Calculated properties

trigonal Cr1 Mo2 N4 Ru1 (P-3m1) | MACE-MPA-0 (machine-learned potential) | atomic volume 9.5 A^3/atom
tetragonal Al1 Ta2 (I4/mmm) | PET-OMat-S (machine-learned potential) | enthalpy of formation -0.13 eV/atom; vs lab value: Al1 Ta2 (P42/mnm): formation enthalpy = -34.2 kJ/mol, or -0.118 eV/atom (298 K, Knudsen effusion mass spectrometry)